LiAlO2 (lithium metaaluminate) (#123) | HSE06@PBE | calculated band gap: 5.87 eV
Si5C, (11-20) film, about 7 Å thick ({110} on the underlying cubic axes), with Ge for the outermost Si | PBE+D3 | work function: 4.58 eV
Pd1 Pt1 Si2 (#31) | GGA-PBE | formation energy: -0.59 eV/atom
Ge2 Si1 Sn1 (#160), neutral silicon vacancy (V_Si), 28-atom simulation cell | GGA-PBEsol | mean outward shift of the defect site's first shell of neighbours: -0.526 Å | largest shift of a host atom: 1.945 Å
Al3 Ga2 In1 P6 (#157) | PBE+D3(BJ) (remark: doubtful) | electron effective mass: 0.32 m_e
fcc nickel(111), 10.2 Å slab | DFT-LDA | magnetic moment: 0.64 μB/atom
Be1 Cd1 Te3 Zn1 (#9) | r2SCAN meta-GGA | static dielectric constant: 10.2
TiNbInC (P-6m2) | GGA-PBE | lattice constant a: 3.143 Å | lattice constant c: 14.48 Å | density: 7.173 g/cm³ | mean distance to the nearest neighbour: 2.373 Å | shortest distance between two atoms: 2.119 Å
InBNAs (R3m) | GGA-PBE (remark: doubtful: it includes the strain energy of another functional's geometry) | formation energy: -0.05 eV/atom
C5 Ta3 W3 (#8) | PET-MAD-S 1.6 (machine-learned potential) | formation energy: -0.32 eV/atom
Al1 As2 Ga2 Sb1 (#156), neutral aluminum self-interstitial (Al_i), 24-atom simulation cell, with respect to the elemental phases | GGA-PBE (remark: doubtful) | formation energy: 1.97 eV
C54 titanium disilicide(100), 5.9 Å slab | GGA-PBEsol | work function: 4.03 eV [experimental value: TiSi2 (Fddd): work function = 4 eV (approximate mid-value of reported values)]
CoNiGeSi (P21/m), (001) surface, 5.9 Å film | GGA-PBE | work function: 4.35 eV
Pd1 S1 Se1 (#29) | GGA-PBE (remark: doubtful: it includes the strain energy of another functional's geometry) | formation energy: -0.24 eV/atom
Bi2Sb2S3Te3 (C2/m), sheet, 2 layers | optB88-vdW | hole mass (harmonic mean over directions): 0.602 m_e
O8 Si3 Sn1 (#71), neutral silicon vacancy (V_Si) (site 1 of 2), 36-atom simulation cell, with respect to the elemental phases | GGA-PBEsol | formation energy: 13.76 eV
α-copper indium selenide(110), 8.2 Å slab | HSE06 hybrid DFT | calculated band gap: 1.59 eV [experimental value: bulk CuInSe2 (chalcopyrite, I-42d): band gap = 1.02 eV (approximate)]
B2NP (R3m) | DFT-LDA | lattice constant a: 2.876 Å | lattice constant c: 14.34 Å | density: 3.231 g/cm³ | mean distance to the nearest neighbour: 1.673 Å | shortest distance between two atoms: 1.564 Å
Si1 Sn1 (#8) | GGA-PBEsol | formation energy: 0.13 eV/atom
Ge1 Si14 Sn1 (#111), neutral silicon vacancy (V_Si) (site 1 of 5), 32-atom simulation cell, with respect to the elemental phases | GGA-PBE (remark: doubtful: it includes the strain energy of another functional's geometry) | formation energy: 2.84 eV
NaBiTi2O6 (NBT) (#146), neutral sodium-on-titanium antisite (Na_Ti) (6-fold site), 30-atom simulation cell | GGA-PBE | net spin moment of the cell: 0.997 μB | largest spin moment on one atom: 0.250 μB
Cu1 P3 Si2 (#156) | GGA-PBE | density of states within about 0.2 eV of the Fermi level: 0.345 states/eV per atom
In2 S1 Se1 (#160) | r2SCAN+D3(BJ) | calculated smallest direct gap: 1.015 eV
Nb1 O4 V1(100) (#44), 7.9 Å slab | GGA-PBEsol | mean distance to the nearest neighbour: 1.834 Å | distance between the film's outermost nuclei: 6.282 Å | shortest distance between two atoms: 1.801 Å
Ti2SeS (Imm2), neutral H interstitial, 32-atom cell, from the pure elements | GGA-PBE | formation energy: -0.10 eV
Br1 Ge2 N1 (#31) | DFT-LDA | calculated smallest direct gap: 0.896 eV
SnPt2Se6 (P-3m1), As substituting for Se (site 2 of 3), 1 in 24 | PBE+D3(BJ) | lattice constant a: 3.803 Å | lattice constant c: 15.33 Å | mean distance from the doped site to its 3 nearest neighbours: 2.684 Å | change in volume per atom: -1.405 %
Ge2 Si2 Ta1 Ti1 (#22) | SCAN | density of states within about 0.4 eV of the Fermi level: 0.281 states/eV per atom
fluorite-type strontium dichloride (#225), selenium dopant on a chlorine site (Se_Cl), with 25% selenium | rSCAN | net spin moment of the cell: 1 μB | largest spin moment on one atom: 0.343 μB
MgCdTe2 (Cm) | WC | volume: 34.2 Å³/atom
Ga1 In1 Sb2 (#156), neutral indium vacancy (V_In), 36-atom simulation cell | GGA-PBE | density of states within about 0.4 eV of the Fermi level: 0.219 states/eV per atom
Al5 As2 P3, (100)-oriented slab, ≈8-Å-thick layer, film plane {110} in the underlying cubic frame, outermost As exchanged for N | GGA-PBE | electron affinity: 3.90 eV